Simulation summary

Measurements on unstrained SrTaNO2 (perovskite, I4/mcm) find an optical gap of 2.1 eV (powder, 298 K, diffuse reflectance onset). When orthorhombic SrTaNO2 [Pmc21, no. 26] (+2% uniaxial strain along [010], other dimensions held) is calculated with HSE, the computed minimum vertical band gap is 2.424 eV, the optical transition energy (median) is 8.115 eV, the strain-induced change in total energy is 4.337 meV atom⁻¹ and the σ_uniaxial (tensile > 0) is 5.347 GPa.
When Cs3RbIr2Cl2Br10 [Pmm2] (at 2 GPa) is calculated with r²SCAN, the longest Cs–neighbour distance in the first coordination sphere is 3.667 Å and the volumetric strain is -10.62 %.
When tetragonal UAsTe [P4/nmm, no. 129] (+4.5% biaxial strain in the (001) plane, other dimensions held) is calculated with r²SCAN (remark: doubtful), the lowest optical-branch frequency at the BZ center (negative for an imaginary mode) is 42.50 cm-1.
When hexagonal PF3 [P63, no. 173] (at 4 GPa) is calculated with DD-r2SCANH, the computed minimum vertical band gap is 10.26 eV.
When tetragonal Al5SiS4 [I4/m, no. 87] (at 4 GPa) is calculated with HSE, the density of states N(E) averaged over approximately E_F ± 0.2 eV is 0.217 states/eV per atom.
When tetragonal CaIr2Ga2 [P4/mbm, no. 127] is calculated with SCAN (remark: doubtful: it includes the strain energy of another functional's geometry), the heat of formation is -0.57 eV per atom.
When Ti3WRu3Co [P4mm] is calculated with HSE (remark: doubtful: it includes the strain energy of another functional's geometry), the heat of formation is -0.66 eV per atom.
When orthorhombic Hf2ZrPd4Ge2Si2 [Immm, no. 71] is calculated with PET-OMat-S (machine-learned potential) (remark: without LO-TO splitting), the highest-frequency Γ mode without LO–TO splitting is 358 cm-1.
When monoclinic Cs4PtO4 [C2/m, no. 12] (+3% biaxial strain in the (001) plane, other dimensions held) is calculated with BLYP, the density of states N(E) averaged over approximately E_F ± 0.2 eV is 1.424 states/eV per atom.
We ran r2SCAN+D3(BJ) on orthorhombic AgF2 [Immm, no. 71] (+4.5% biaxial strain in the (010) plane) and found that its strain perpendicular to the (010) plane is -6.748 %.
When monoclinic Ta3SnC4 [Pm, no. 6] is calculated with HSE, the computed band gap is 0.00 eV.
When RuPtAl2 [P4/mmm] is calculated with GGA-PBEsol, the volume per atom is 13.5 Å³ per atom.